[WC] ordered PtSe₀.₁₂₅S₀.₈₇₅ in P1 (remark: doubtful: it includes the strain energy of another functional's geometry): ΔH_mix relative to PtS (P42/m) and PtSe (P42/m) = 7.648 meV per atom